At the PET-OMat-S (machine-learned potential) level, the FeNi$_{3}$Pt$_{4}$(100) surface (space group I4/mmm) (t$_{film}$ = 7.6 Å) shows a specific surface energy of 2.1 J/m2.

At the MACE-MPA-0 (machine-learned potential) level, Mo substituting for Sn (Mo$_{\mathrm{Sn}}$) in fluorite-type PtSn$_{2}$ (1 out of 16) shows a substitutional energy of 1.5 eV.

According to HSE12s, As substituting for Si (As$_{\mathrm{Si}}$) (site 3 of 5) in ordered Sn$_{0.5}$Ge$_{0.1875}$Si$_{0.3125}$ (space group Pm) (1 out of 10) has an average DOS within approximately ±0.4 eV of the Fermi level of 0.112 states/eV per atom.

At the HSE06 level, the Ag$_{3}$AuY$_{2}$(110) surface (space group P4mm) (t$_{film}$ = 7.8 Å) shows a theoretical band gap of 0.0 eV.

According to N12-SX, GeInO$_{3}$ (space group P$\bar{3}$1m) has a theoretical largest gap near E$_{F}$ of 2.866 eV and a theoretical highest occupied to lowest unoccupied eigenvalue gap of 2.866 eV.

At the optPBE-vdW level, YScCuS2Te2O14 (space group P1) shows a highest spin moment of any atom of 0.610 μB.

According to LDA, a slab model of the (001) surface of MoTa$_{4}$ (~8 Å slab cut parallel to the {100} planes of the cubic parent structure) has an electron work function of 4.2 eV.

At the PBEsol level, a (110) film of Ti2TaBi (about 12 Å thick) shows an electron work function of 4.2 eV.